With HSE06 hybrid DFT, we obtain for orthorhombic Mg2TcO4 [Imma, orthorhombic] a computed band gap of 3.16 eV.
With r2SCAN+U, we obtain for B-Ta2O5 [C2/c] a computed band gap of 3.67 eV. In experiments on Ta2O5 (orthorhombic), the band gap is 4.1 eV.
With r2SCAN meta-GGA, we obtain for tetragonal ZrVAs [I4/mmm, tetragonal] a computed band gap of 0.00 eV.
With r2SCAN meta-GGA, we obtain for hexagonal NaRh2Zn3 [P6/mmm, hexagonal] a computed band gap of 0.00 eV.
With HSE06 hybrid DFT, we obtain for rhombohedral platinum trifluoride [R-3, rhombohedral] a computed band gap of 2.45 eV.
With r2SCAN+rVV10, we obtain for tetragonal V2NiBeSi2 [P-4m2, tetragonal] a computed band gap of 0.00 eV.
With HSE06 hybrid DFT, we obtain for monoclinic Tl4SnSe3S [Cc, monoclinic] a computed band gap of 1.69 eV.
Calculations on hexagonal HfOBr2 [P63/mmc, hexagonal] with r2SCAN+rVV10 yield a computed band gap of 2.82 eV.